[r²SCAN+rVV10] film of R-3c Fe2O3 (01-12) on Fd-3m Si (110): work of separation = 2.00 J m-2, minimum atom–atom distance between film and substrate = 1.65 angstrom, dipole-induced potential shift at the interface = -0.539 eV